Simulation summary

Fe2VSi [Fm-3m]
functional: r²SCAN
formation energy: -0.36 eV/atom